| formula | symmetry | system | theory | remark | result |
|---|---|---|---|---|---|
| ScNb$_{2}$B$_{6}$ | P$\bar{3}$1m, #162 | - | r2SCAN | - | density of states within about 0.4 eV of the Fermi energy 0.218 states/eV per atom |
| Sc$_{3}$O | P6$_{3}$22, #182 | V$_\text{Sc}^{0}$ center, 24 atoms per supercell | PBEsol | - | density of states within about 0.4 eV of the Fermi energy 1.240 states/eV per atom |
| V$_{3}$Sn | P4/mmm, #123 | v$_\text{V}^{0}$ center (site 1 of 2), 32 atoms per supercell | HSE06 | - | density of states within about 0.4 eV of the Fermi energy 0.623 states/eV per atom |
| HfTi4NbN6 | P4mm | neutral Nb-on-Ti antisite (site 1 of 4), 48-atom cell | rev-vdW-DF2 | - | density of states within about 0.4 eV of the Fermi energy 0.406 states/eV per atom |
| Co$_{2}$Ni$_{2}$InSnSb$_{2}$ | Pmm2, #25 | - | HISS | - | density of states within about 0.4 eV of the Fermi energy 0.303 states/eV per atom; G$_{Hill}$ 57.18 GPa; E$_{VRH}$ 150.3 GPa; ω$_{max}$(Γ) of the simulation cell 285.5 cm^-1; Poisson's ratio ν$_{H}$ in the Hill approximation 0.314; polycrystalline longitudinal sound velocity 4.842 km s⁻¹ |
| SiSn | Cm, #8 | Ga$_\text{Sn}$ center (next to 4 Si), with 25% gallium | PBEsol | - | density of states within about 0.4 eV of the Fermi energy 0.232 states/eV per atom |
| La2Rh4Ge3Si | P-4m2 | - | MS-B86bl | - | density of states within about 0.4 eV of the Fermi energy 0.585 states/eV per atom |
| Au$_{3}$Ag$_{5}$In$_{4}$ | P3m1, #156 | V$_\text{In}^{0}$ center (site 3 of 4), 48 atoms per supercell | r2SCAN+D3(BJ)-ATM | - | density of states within about 0.4 eV of the Fermi energy 0.280 states/eV per atom |
| LaY$_{4}$Al$_{5}$ | P4/mmm, #123 | Y$_\text{Al}^{0}$ center (14-fold site), 40 atoms per supercell | LDA | - | density of states within about 0.4 eV of the Fermi energy 0.628 states/eV per atom |
| Lu$_{4}$NiGa$_{12}$ | Im$\bar{3}$m, #229 | Hf$_\text{Lu}$ center, 1 out of 8 | BLYP | - | density of states within about 0.4 eV of the Fermi energy 0.289 states/eV per atom |
| CuNi$_{3}$O$_{4}$ | Fmmm, #69 | - | LDA | - | density of states within about 0.4 eV of the Fermi energy 0.562 states/eV per atom |
| C15 TiCo2 | Fd-3m | Ta substituting for Co, 1 in 16 | N12 | - | density of states within about 0.4 eV of the Fermi energy 1.423 states/eV per atom |
| Y$_{2}$PdGa$_{7}$ | P$\bar{4}$m2, #115 | Cd$_\text{Ga}$ center (site 2 of 5), 1 out of 28 | r2SCAN | - | density of states within about 0.4 eV of the Fermi energy 0.274 states/eV per atom |
| Ta$_{2}$CoIrGe$_{2}$ | Cmm2, #35 | - | LDA | doubtful: the average over energy may be far from the value at the Fermi level itself, and can even change the other way | density of states within about 0.4 eV of the Fermi energy 0.511 states/eV per atom |
| TaWCN | P$\bar{6}$m2, #187 | V$_\text{N}^{0}$ center, 32 atoms per supercell | PBEsol | - | density of states within about 0.4 eV of the Fermi energy 0.341 states/eV per atom |
| LaPdGa | P-6m2 | Pt substituting for Pd, 8.33% Pt | r2SCAN | - | density of states within about 0.4 eV of the Fermi energy 0.704 states/eV per atom |
| HfRh$_{2}$Ag | P4/mmm, #123 | Hf$_\text{Ag}^{0}$ center, 32 atoms per supercell | PBEsol | doubtful | density of states within about 0.4 eV of the Fermi energy 0.464 states/eV per atom |
| WMo$_{3}$C$_{2}$ | P2, #3 | O$_\text{i}^{0}$ center, 24 atoms per supercell | mBEEF | - | density of states within about 0.4 eV of the Fermi energy 0.550 states/eV per atom |
| La$_{8}$As$_{3}$PSe$_{4}$ | R$\bar{3}$m, #166 | P$_\text{As}^{0}$ center, 32 atoms per supercell | r2SCAN+D4+SOC | - | density of states within about 0.4 eV of the Fermi energy 0.421 states/eV per atom |
| ScZrTi2P2 | I4mm | neutral P vacancy (next to 4 Sc, 4 Ti and 1 Zr), 30-atom cell | PBEsol | - | density of states within about 0.4 eV of the Fermi energy 0.757 states/eV per atom |
| AgCu$_{3}$ | R$\bar{3}$m, #166 | - | mBEEF | - | density of states within about 0.4 eV of the Fermi energy 0.280 states/eV per atom |
| BaMnPF | P4/nmm | - | PBEsol | - | density of states within about 0.4 eV of the Fermi energy 0.590 states/eV per atom; maximum local spin moment 1.248 Bohr magnetons |
| W2MoReS8 | Imm2 | - | rVV10 | - | density of states within about 0.4 eV of the Fermi energy 0.261 states/eV per atom |
| Y$_{2}$Sc$_{2}$CSb$_{2}$ | I4/mmm, #139 | - | LDA | - | density of states within about 0.4 eV of the Fermi energy 0.718 states/eV per atom |
| TaNbW$_{2}$Se$_{8}$ | P3m1, #156 | V$_\text{Se}^{0}$ center (site 2 of 8), 36 atoms per supercell | HSE06 | - | density of states within about 0.4 eV of the Fermi energy 0.325 states/eV per atom |
| L12 Fe$_{3}$Pt | Pm$\bar{3}$m, #221 | Ni$_\text{Fe}$ center, 1 out of 24 | r2SCAN | doubtful: the cells may differ in a second way, such as a distortion that only some of them made, so their differences needn't come from the stated change | density of states within about 0.4 eV of the Fermi energy 0.730 states/eV per atom; spin polarisation near the Fermi level -70.20 %; maximum local spin moment 3.170 Bohr magnetons |
| Y$_{3}$Sc$_{2}$ | R$\bar{3}$m, #166 | V$_\text{Sc}^{0}$ center, 35 atoms per supercell | SOGGA11 | - | density of states within about 0.4 eV of the Fermi energy 1.756 states/eV per atom |
| La$_{2}$Ni$_{2}$Sn | P4/mbm, #127 | V$_\text{La}^{0}$ center, 30 atoms per supercell | AM05 | - | density of states within about 0.4 eV of the Fermi energy 0.748 states/eV per atom |
| Pt$_{3}$B$_{2}$ | R$\bar{3}$c, #167 | Ga$_\text{B}$ center, 1 out of 16 | MS0 | - | density of states within about 0.4 eV of the Fermi energy 0.153 states/eV per atom |
| FeCo$_{5}$Al$_{6}$ | Cmmm, #65 | Fe$_\text{Al}^{0}$ center (next to 6 Co and 2 Fe), 36 atoms per supercell | PBEsol | - | density of states within about 0.4 eV of the Fermi energy 0.467 states/eV per atom; spin polarisation near the Fermi level 5.69 %; total spin moment m$_{s}$ of the cell 4.357 Bohr magnetons; maximum local spin moment 2.659 Bohr magnetons |
| Ta3GeN | Cmcm | - | HSE06 | - | density of states within about 0.4 eV of the Fermi energy 0.326 states/eV per atom |
| delafossite PtCoO$_{2}$ | - | - | r2SCAN | doubtful: two programs disagree under PBEsol | density of states within about 0.4 eV of the Fermi energy 0.184 states/eV per atom |